formula & symmetry & system & theory & remark & result \\
\hline
ferroelectric LiNbO3 & R3c & interstitial Mg & r2SCAN with HSE06 band edges + a polaron self-interaction correction & a lower state may be missing; the guest may have taken a host atom's site; such peaks were too low in GaN & free-to-bound emission peak (radiative hole capture, initial q = +1) 3.81 eV \\
orthorhombic Si₂ON₂ (disilicon dinitride oxide) & Cmc2₁, no. 36 & Gd substituting for Si (GdSi) & r2SCAN with HSE06 band edges + a polaron self-interaction correction & such peaks were too low in GaN; this method missed its lab check on levels & photoluminescence peak energy for radiative recombination of a conduction-band electron with the defect in charge state 0 3.66 eV \\
2H-MoS2 & P63/mmc & Au on Mo's site & r2SCAN+rVV10 with HSE06 band edges & such peaks were too low in GaN & free-to-bound emission peak (radiative hole capture, initial q = -1) 0.71 eV \\
monoclinic ZrO2 & P21/c & interstitial K & r2SCAN with HSE06 band edges + a polaron self-interaction correction & a lower state may be missing; such peaks were too low in GaN & free-to-bound emission peak (radiative hole capture, initial q = 0) 3.92 eV \\
zinc-blende ZnSe & - & Ta in an interstitial position (Taᵢ) & r2SCAN with HSE06 band edges & a lower state may be missing; such peaks were too low in GaN & free-to-bound emission peak (radiative hole capture, initial q = +1) 1.50 eV \\
ZnTe & F-43m & interstitial Ni & r2SCAN+rVV10 with HSE06 band edges & a lower state may be missing; such peaks were too low in GaN & photoluminescence peak energy for radiative recombination of a conduction-band electron with the defect in charge state +1 1.44 eV \\
monoclinic Al₇ScN₈ & Cm, no. 8 & Co substituting for Sc (CoSc), ordered alloy & r2SCAN with HSE06 band edges & such peaks were too low in GaN; this method missed its lab check on levels & free-to-bound emission peak (radiative hole capture, initial q = -1) 2.18 eV \\
zinc-blende GeSi & F-43m, no. 216 & Li substituting for Ge (LiGe) & r2SCAN with HSE06 band edges & not converged with the cell's size; a charge may not be stable; such peaks were too low in GaN & free-to-bound emission peak (radiative hole capture, initial q = -2) 0.76 eV \\
cubic BN (boron nitride) & F-43m, no. 216 & P substituting for B (PB) & r2SCAN with HSE06 band edges & an unsure finite-size correction; such peaks were too low in GaN & free-to-bound emission peak (radiative hole capture, initial q = +1) 2.84 eV \\
monoclinic HfZrO₄ (hafnium zirconate) & P2₁, no. 4 & Cr substituting for Zr (CrZr), ordered alloy & r2SCAN with HSE06 band edges & such peaks were too low in GaN; this method missed its lab check on levels & photoluminescence peak energy for radiative recombination of a conduction-band electron with the defect in charge state 0 2.46 eV \\
InAl7N8 & Cm & La on Al's site, an ordered alloy, on the 2a site with 4 N neighbours at a mean 1.91 Å & r2SCAN with HSE06 band edges & such peaks were too low in GaN & photoluminescence peak energy for radiative recombination of a conduction-band electron with the defect in charge state +1 3.45 eV \\
GeSi3 & P-4m2 & Fe on Si's site, an ordered alloy, on the 2g site with 2 Si + 2 Ge neighbours at a mean 2.38 Å & r2SCAN with HSE06 band edges & such peaks were too low in GaN; this method missed its lab check on levels & free-to-bound emission peak (radiative hole capture, initial q = -1) 0.45 eV \\
2H-tungsten(IV) selenide & - & Pd substituting for W (PdW) & r2SCAN+rVV10 with HSE06 band edges & such peaks were too low in GaN & free-to-bound emission peak (radiative hole capture, initial q = -1) 0.71 eV \\
GeAsSe & Pnna & P on Se's site & r2SCAN+rVV10 with HSE06 band edges & such peaks were too low in GaN; this method missed its lab check on levels & photoluminescence peak energy for radiative recombination of a conduction-band electron with the defect in charge state 0 1.01 eV \\
monoclinic hafnium dioxide & P2₁/c, no. 14 & B substituting for Hf (BHf) & r2SCAN with HSE06 band edges + a polaron self-interaction correction & such peaks were too low in GaN; this method missed its lab check on levels & photoluminescence peak energy for radiative recombination of a conduction-band electron with the defect in charge state 0 3.28 eV \\
cubic scandium(III) oxide & Ia-3, no. 206 & Na in an interstitial position (Naᵢ) & r2SCAN with HSE06 band edges & a lower state may be missing; the carriers may be the host's own; such peaks were too low in GaN & free-to-bound emission peak (radiative hole capture, initial q = 0) 3.84 eV \\